compound; symmetry; theory; largest atomic moment [μB]; magnetisation [T]; size of the spin polarisation at Fermi level [%]
Cr7Ge; R-3m; DFT (r2SCAN); 2.82; 0.22; 93